## Nb at the [1$\bar{2}$10](10$\bar{1}$3) STGB in hcp Ru (tilt axis [1$\bar{2}$10], boundary plane (10$\bar{1}$3)), solute on the Ru site 2.6 Å away from the interface plane, boundary area of 0.67 nm² per solute atom
r2SCAN results
remark: this method missed its lab check
segregation energy relative to a substitutional site in bulk Ru (negative = favorable segregation): 0.03 eV